DFT results

WC(10-10) deposited on cubic PbTiO3(100), lattice match 2 by r2SCAN+rVV10 (remark: this method failed a lab check: work of separation) → W_sep 1.04 J m-2